First-principles data

| Formula | Symmetry | Case | Method | Remark | Result |
|---|---|---|---|---|---|
| AcAt3 (0001) | P6_3/m | slab thickness = 9.8 Å | sX-LDA | - | calculated bandgap 3.31 eV |
| Ba3O8Sr | Fmmm | - | LDA | doubtful: it includes the strain energy of another functional's geometry | formation energy per atom -2.29 eV/atom |
| Br4CaRb2 | C2/m | - | LDA | - | calculated minimum vertical band gap 3.797 eV |
| C5TiZr4 | C2/m | Hf dopant on a Zr site (Hf(Zr)) (site 1 of 2), 1 out of 12 | PBEsol | - | average DOS within approximately ±0.4 eV of the Fermi level 0.168 states/eV per atom |
| LiH3NI | P21 | - | LDA | - | calculated widest DOS gap near the Fermi level E_F 4.030 eV; calculated E_LUMO − E_HOMO 4.030 eV |
| CsI3Zn (001) | C2/m | slab thickness = 12.3 Å | PBEsol | - | calculated bandgap 3.29 eV |
| Ag3AsCa3P2 | P-6 | - | r2SCAN | - | cell volume per atom 20.4 Å^3/atom |
| AlIn6Sb7 | I-4m2 | neutral missing Sb atom (V(Sb)) (site 2 of 4), 28-atom supercell | r2SCAN | - | calculated E_LUMO − E_HOMO 0.000 eV |